First-principles data

r²SCAN gives zirconium diffusion in bulk face-centered cubic aluminum (remark: this method missed its lab check) a migration energy of the Zr–vacancy pair on Al sites of 1.31 eV.

harmonic transition-state theory on rev-vdW-DF2 gives the reaction SiCl3N(C(CH3)(NCH3))(CH3)* → Me-amd* + SiCl3* on Sc/Si-terminated ScSi(010) (axes c < a < b) (Me-amd: N,N'-dimethylacetamidinate) (remark: this method missed its lab check on barriers; only an estimate, as no saddle converged; a reactant or product has no intact minimum) a 300 °C reverse rate constant per site at unit coverages, log10(k/s⁻¹) of -9.2.

rev-vdW-DF2 predicts that the Nb_Mo defect 4.6 Å below the Mo(100) surface (remark: this method missed its lab check on pure metals) has an E_f(Nb_Mo) with respect to solid Nb and Mo of -0.21 eV.

rev-vdW-DF2 predicts that a parallel bilayer of H-WTe2 on SnS2 in AbC CaC stacking (sites lettered from the bottom, anions in capitals, strained to a common lattice) (remark: not checked against measurements; rough, as the gap is nearly or fully closed) has an out-of-plane potential difference (top minus bottom, in vacuum) of 398.8 mV.

harmonic transition-state theory on r2SCAN+rVV10//rev-vdW-DF2 predicts that the reaction Mo((CH3)3CN)2(N(CH3)2)2* → Mo((CH3)3CN)2(CH3NCH2)(N(CH3)2)* + H* on Si-terminated tetragonal MoSi2(112) precovered with 2.4 N(CH3)2 per nm² (1.65 nm² cell) (remark: the same calculation in rev-vdW-DF2 missed its lab check on clean surfaces' barriers; may be too fast, as any rise to the separated fragments isn't counted) has a log10(k_1/s⁻¹), forward step, T = 200 °C of -7.5, a log10(k_1/s⁻¹), forward step, T = 300 °C of -4.2, a log10(k_1/s⁻¹), forward step, T = 400 °C of -1.8 and a log10 of the reactive sticking probability at 300 °C, assuming no blocking by the layer of -5.5.

r²SCAN predicts that an O atom (bonded to 2 In and 1 Ga; to 2 In, 1 Ga and 1 Zn without the defect; 2.37 Å from the defect) at an O vacancy (charge +2; the missing O was bonded to 4 In; nearest metals In at 2.2 Å, In at 2.4 Å, In at 2.5 Å, In at 2.7 Å and In at 3.6 Å) in amorphous In-Ga-Zn-O (In:Ga:Zn = 4:1:1) (remark: such values missed their lab check; a learned potential made the glass) has a ¹⁷O C_Q of 5.13 MHz and an EFG tensor asymmetry of 0.23.

RPBE//r2SCAN+rVV10 gives the reaction Si2Cl6(g) → SiCl3* + SiCl3* (dissociative adsorption) at two neighbouring rebonded atoms at a step's foot (bare Si and bare Si) on otherwise H-passivated Si(001)-2×1 surface with rebonded SB steps (4.73 nm² slab cell) (remark: not checked against measurements) an adsorption energy before reaction (negative if bound) of 0.05 eV and an energy change on going from the separated reactants to the product of -1.62 eV.

PBEsol on rescaled r2SCAN geometries predicts that one additional N atom incorporated in an amorphous Ta50Si20N30 matrix (in one cell, at the highest saddle of the easiest endless path, with nearby atoms Si 1.70, Si 1.78, Ta 2.11, Ta 2.19 Å away, without zero-point energy) (remark: not checked against measurements; exchange with the host's own atoms wasn't searched, and may be easier; for H in metallic glasses such barriers are mostly above the measured ones; a learned potential made the glass) has an E_a for permeation from N2(g) per atom of 0.78 eV.

HISS gives a regular N atom (as a self-trapping site) near the interface of SiO2 on Si3N4 (3.1 Å into the amorphous Si3N4 from interface 1, at a site bonded to 3 Si) (remark: one site in one model; the same calculation in HSE06 missed its lab check) an effective correlation energy U_eff at charge state -1 of 0.59 eV.

r²SCAN predicts that an O atom (bonded to 2 In and 1 Ga at 1.91 to 2.14 Å) in amorphous InGaO_x (In/Ga = 1/1) (defect-free, melt-quenched sample 8) (remark: such values missed their lab check; a learned potential made the glass) has a ¹⁷O C_Q of 5.74 MHz and an EFG tensor asymmetry of 0.32.

PBEsol ΔSCF on HSE06 geometries gives a Si atom (bonded to 3 Si at 2.36 to 2.40 Å; 2.1 Å from the defect's centre; 3.4 Å into the Si from the interface) at a Si vacancy (charge 0; 2.1 Å into the Si from the interface) in a stack of SiO2 on Si(001), 1.5% biaxial tensile strain (remark: atoms' shifts narrowly missed their lab check; one small model of the interface; atoms move off their sites; the frozen core made Si's shifts 12% too large in test molecules) a BE(Si 2p) − mean BE(Si 2p inside defect-free Si) of -0.35 eV, a Si 2p initial-state shift with respect to the average binding energy in the interior of the silicon without the defect of -0.29 eV and a final-state contribution to the Si 2p core-level shift relative to the mean line inside defect-free Si of -0.06 eV.

ωB97M-V//ωB97X-D3(BJ) gives the ligand redistribution SiH3I(g) + AlH3(g) → SiH4(g) + AlH2I(g) a κ_Eckart (highest TS, 100 °C) of 1, a κ_Eckart (highest TS, 200 °C) of 1, a κ_Eckart (highest TS, 300 °C) of 1 and a κ_Eckart (highest TS, 400 °C) of 1.

r²SCAN predicts that the (Li(i)–Ga(Ge)) defect complex in diamond-cubic Ge (experimental lattice constants, q = 0, C_3v point group) has a Li–Ga bond length at the defect (64-site supercell, single k-point) of 2.485 Å and a net spin magnetic moment of 0 μB.

GGA-PBEsol predicts that B interstitial at the coincidence-site interface between NiSi2(111) (Si-terminated) and TiN(111) (N-terminated) (areal solute density 1/0.88 nm⁻², commensurate 7:12 surface cells, θ = 10.9°, ε(TiN) = -2.8%, -2.8%) (remark: not checked against measurements; an idealized interface, with no sites tried inside the TiN) has an interstitial segregation energy from bulk NiSi2 at the lowest-energy segregation site (negative if exothermic) of -3.88 eV.

RPBE//rev-vdW-DF2 gives CH3CH(CH3)NH* → CH3CH(CH3)N* + H* on Al/Cu-terminated θ-CuAl2(101) an activation energy from the adsorbed reactant of 1.51 eV.

transition-state theory on RPBE gives a single Sn adatom at an A step (with a square microfacet) of Ni(111) (remark: the same calculation in r2SCAN+rVV10 missed its lab check on barriers) a per-path rate constant for hopping along the foot of the step at 25 °C of 2.1e+08 s⁻¹, a per-path rate constant for hopping along the foot of the step at 100 °C of 1.3e+09 s⁻¹, a per-path rate constant for hopping along the foot of the step at 250 °C of 1.1e+10 s⁻¹ and a per-path rate constant for hopping along the foot of the step at 400 °C of 3.5e+10 s⁻¹.

r2SCAN on r2SCAN+rVV10 geometries gives an Al atom (bonded to 3 Cl, and to 3 W of the surface) of intact adsorbed AlCl3 on clean W(110) surface (adsorption density 0.88 nm⁻²) (remark: at best metastable, as a reacted form is lower) a Q_Bader of Al (ground state) of 1.99 e, a net Bader charge of the core-ionized aluminum atom, core-hole charge included of 1.40 e and a Bader electrons gained by the adsorbate upon core-hole creation (overestimates the charge transfer) of 1.31.

ωB97M-V/SMD//B3LYP-D4 gives the first intermediate in HF-induced W–O bond rupture in water for a WO2(OH)–OWO2OH cluster representing WO3 (2 further explicit waters, etchant at 1 mol/L, a path on which the metal first binds the new group; at this point: with the bond whole and a new group other than water on the metal) a W(central)–O(leaving) Wiberg index of 0.67, a central W atomic charge (IAO) of 2.10 e, a charge of the departing O atom in the intrinsic atomic orbital basis of -0.81 e and a Wiberg bond order of the new W–F bond of 0.61.

LAK on r2SCAN geometries gives a Ga atom (bonded to 4 O; 3.34 Å from the defect) at an O vacancy holding one H (charge +1; as H on metal; the missing O was bonded to 2 Ga; nearest metals Ga at 1.8 Å, Ga at 2.0 Å, Ga at 2.7 Å, In at 3.3 Å and In at 3.6 Å) in amorphous InGaO_x (In/Ga = 1/2) (remark: such values missed their lab check; a learned potential made the glass) a C_Q (e²qQ/h) of ⁷¹Ga of -14.9 MHz.

r²SCAN predicts that P trapped at a vacancy of Ti in TiC in Fm-3m (P next to 4 C, host C displaced off the lattice sites) (remark: rough, from a coarse k-mesh) has a relaxation volume ΔV_rel of 2.7 Å³.

PBEsol ΔSCF on r2SCAN+rVV10 geometries predicts that a P atom (in PH2; bonded to 2 H, and to C of the surface) of reacted PH3 (split into PH2 (on C) and H (on Si)) on bare 4H-SiC(11-20) (coverage 0.93 per nm²) (remark: its lab check passed, but had no case like this; other products may be lower) has a BE(P 2p3/2) relative to E_vac of the surface prior to adsorption (single-line experimental calibration) of 136.51 eV.

B3LYP-D4/C-PCM predicts that the aqueous cleavage of the Si-Si bond of SiH(OH)-Si on an edge of a ten-atom cage cut from silicon and capped with H, as on a (100) face (a cluster model of silicon) by HF2⁻ with NH4⁺ (3 further explicit waters, etchant at 1 mol/L, its parts already together, associative path) (remark: this method missed its lab check) has a free energy rise between the two structures that determine the ωB97M-V barrier (25 °C) of 85.2 kJ/mol.

transition-state theory on RPBE//r2SCAN+rVV10 predicts that the reaction O-WF5* + H2O → O-WF4(OH)* + HF (co-reactant's ligand exchange; following O-H* + WF6 → O-WF5* + HF; the grafted W is bonded to one O of the surface) on hydroxylated α-Al2O3(0001) surface with 15.3 nm⁻² of bridging OH (periodic cell with a 1.37 nm² cross section) (remark: r2SCAN+rVV10 missed its lab check on barriers) has a decadic logarithm of the unimolecular rate constant (s⁻¹) for reaction of the adsorbed complex at 300 °C of 1.6 and a decadic logarithm of the unimolecular rate constant (s⁻¹) for reaction of the adsorbed complex at 400 °C of 2.9.

B3LYP-D4/C-PCM with 12 explicit outer waters predicts that aqueous [Hf(C6H5O)(OH)5]²⁻ (octahedral, singlet, ligand bound by 1 phenolic O; ligand, in any protonation state: phenolate) has a mean Hf–O(phenolic) bond length of 2.104 Å, a mean Hf–OH bond distance of 2.118 Å, a hydrogen-bond number N_HB (donor: solute, acceptor: outer waters) of 3 and a number of HOH···solute hydrogen bonds from the outer waters of 11.

ωB97M-V//r2SCAN+rVV10 predicts that the reaction AsH2C(CH3)3(g) + Cl* → AsHC(CH3)3* + HCl(g) (exchange with a surface group; the molecule's H atom bonds to the surface group's Cl atom, and the rest of the molecule stays on the surface) at a surface Ga atom on otherwise clean GaAs(111)A 2×2 surface (H* on an As next to the site, 1.66 nm² cell) (remark: not checked against measurements; the barrier may be largely the molecule's release from another site) has an E_a from the adsorbed state of 1.82 eV, an E_TS − E(separated reactants) of 0.81 eV, an E_b,rev referenced to the adsorbed products of 0.05 eV and a maximum uphill energy along the full pathway through desorption, from any state to any later one of 2.01 eV.

HISS predicts that interstitial hydrogen in amorphous indium gallium zinc oxide (In:Ga:Zn = 4:2:3) (number of atoms: 168, sample index: 2, Fermi level: CBM, reference: ½H2) (remark: a learned potential made the glass; not checked against measurements; includes a lasting rearrangement of the glass) has a defect formation energy at the lowest-energy site (q = -1, OH beside two trapped electrons) of -0.13 eV.

r2SCAN+rVV10 gives polar orthorhombic (Pca21) ZrO2 with Sc on 6.25% of the cation sites and V on 6.25% of the cation sites (stress-free, one quasi-random Zr28Sc2V2O64 cell, uniform polarization reversal with the polar and spacer layers swapping roles) (remark: not checked against measurements) an energy barrier to polarisation reversal, ΔE_b of 13.8 meV per formula unit, an end-point energy difference of the switching path (final minus initial) at fixed dopant arrangement of -3.7 meV per formula unit and a spontaneous polarisation along c, taken as half the switched charge of 42.3 μC/cm2.

optB86b-vdW on r2SCAN geometries gives Sc migration by the vacancy mechanism in Os in P63/mmc (on Os's site, paired with a vacancy of Os) (remark: not checked against measurements) an E_m in the (001) plane of 3.01 eV, an upper limit on the migration energy for diffusion in all three dimensions of 3.10 eV, a highest saddle-point energy for solute jumps, relative to the most stable solute–vacancy pair of 1.11 eV and an impurity–vacancy binding energy (positive if attractive) of 0.34 eV.

transition-state theory with Eckart tunneling on PW6B95-D3(BJ)//ωB97X-D3(BJ) gives the gas-phase abstraction TaH3Cp2 + NH2 → TaH2Cp2 + NH3 (remark: not checked against measurements; overstated, as the saddle lies below the reactants; strong spin-orbit coupling is left out) a log₁₀ of the rate coefficient in cm³ molecule⁻¹ s⁻¹ at 100 °C in the high-pressure limit of -11.0, a log₁₀ of the rate coefficient in cm³ molecule⁻¹ s⁻¹ at 200 °C in the high-pressure limit of -11.3, a log₁₀ of the rate coefficient in cm³ molecule⁻¹ s⁻¹ at 300 °C in the high-pressure limit of -11.5 and a log₁₀ of the rate coefficient in cm³ molecule⁻¹ s⁻¹ at 400 °C in the high-pressure limit of -11.6.

r²SCAN predicts that an In atom (bonded to 5 O; 3.48 Å from the defect) at an O vacancy holding one H (charge +1; as H on metal; the missing O was bonded to 1 In and 2 Ga; nearest metals Ga at 2.1 Å, In at 2.5 Å, Ga at 2.6 Å, Ga at 3.2 Å and Ga at 3.4 Å) in amorphous In-Ga-Zn-O (In:Ga:Zn = 1:4:1) (remark: not checked against measurements; a learned potential made the glass; without the cell's charged background, about 0.2 eV higher per unit of positive charge; with the core hole its sign may differ) has an In 1s binding energy shift in the initial-state approximation, relative to the In mean in the pristine film of -0.30 eV and an initial-state indium 1s core-electron binding energy minus that of the same atom without the defect of 0.06 eV.

r2SCAN+rVV10 gives the reaction Si-O + CH3OH → Si-OCH3 + H-O of one molecule with one Si-O bond in La2Si2O7 in the amorphous state (for cleavage of one typical Si–O bond of length 1.64 Å, Si center bound to 4 O, departing O bound to 1 Si and 2 La, angles at O of 95° and 118° to the bond) (remark: this method missed its lab check on reaction energies; a learned potential made the glass; other bonds change too; the search is unsure in glasses with a metal; the molecule splits at another bond first) an energy change on reaction, starting from the free gas and the gas-free glass (negative when favoured) of 1.73 eV.

DD-PBE0 on HSE06 geometries gives Y on Zr's site in ZrSiO4 in I41/amd (charge +1, spin 1, about C1 symmetry, nucleus: O with 1 Si at 1.67 Å, 1 Zr at 2.20 Å and 1 Y at 2.61 Å, with the most spin) a Fermi contact hyperfine coupling a_iso of ¹⁷O of -26.3 MHz, a ¹⁷O dipolar hyperfine coupling T (A∥ = a_iso + 2T) of -46.6 MHz, a ¹⁷O quadrupole coupling constant of -10.1 MHz and a net spin within the atom's Voronoi cell of 0.591 electrons.